Calculated properties

At the r2SCAN meta-GGA level, CrNb6Ru5 (Cmmm) shows a Vzz at the Cr nucleus of -1.10 ×10²¹ V/m², a ηQ(Cr) of 0.65, a magnitude of CQ(Cr) of 4.00 MHz and a highest-frequency Cr NQR line of 2.14 MHz. At the r2SCAN meta-GGA level, PRhTe (P2_1/c) shows a Vzz at the Rh nucleus of 2.94 ×10²¹ V/m², a ηQ(Rh) of 0.66, a Vzz at the P nucleus of 8.46 ×10²¹ V/m², a ηQ(P) of 0.09, a Vzz at the Te nucleus of 23.1 ×10²¹ V/m² and a ηQ(Te) of 0.80. According to r2SCAN meta-GGA, HfVAl (Cmcm) has a Vzz at the Hf nucleus of -10.7 ×10²¹ V/m², a ηQ(Hf) of 0.36, a magnitude of CQ(Hf) of 874 MHz, a highest-frequency Hf NQR line of 185 MHz, a Vzz at the V nucleus of -1.84 ×10²¹ V/m² and a ηQ(V) of 0.72. At the r2SCAN+rVV10 level, AuCuTe2 (I-42d) shows a Vzz at the Cu nucleus of 0.13 ×10²¹ V/m², a ηQ(Cu) of 0.00, a magnitude of CQ(Cu) of 0.704 MHz, a highest-frequency Cu NQR line of 0.352 MHz, a Vzz at the Te nucleus of -14.6 ×10²¹ V/m² and a ηQ(Te) of 0.86. At the r2SCAN meta-GGA level, F13Sb4Tl (I-4) shows a Vzz at the Tl nucleus of -9.39 ×10²¹ V/m², a ηQ(Tl) of 0.00, a Vzz at the Sb nucleus of -37.0 ×10²¹ V/m², a ηQ(Sb) of 0.12, a magnitude of CQ(Sb) of 486 MHz and a highest-frequency Sb NQR line of 145 MHz. According to r2SCAN meta-GGA, O8P2RuTl (R-3) has a Vzz at the Tl nucleus of 8.65 ×10²¹ V/m², a ηQ(Tl) of 0.01, a Vzz at the Ru nucleus of -1.48 ×10²¹ V/m², a ηQ(Ru) of 0.44, a magnitude of CQ(Ru) of 16.5 MHz and a highest-frequency Ru NQR line of 4.78 MHz. According to r2SCAN+U, Ca2NiO6Ru (C2/m) has a Vzz at the Ca nucleus of -2.47 ×10²¹ V/m², a ηQ(Ca) of 0.47, a magnitude of CQ(Ca) of 2.43 MHz, a highest-frequency Ca NQR line of 0.510 MHz, a Vzz at the Ni nucleus of 0.37 ×10²¹ V/m² and a ηQ(Ni) of 0.72. According to r2SCAN+rVV10, NdTe2Se (Cmcm) has a Vzz at the Se nucleus of -7.40 ×10²¹ V/m² and a ηQ(Se) of 0.16.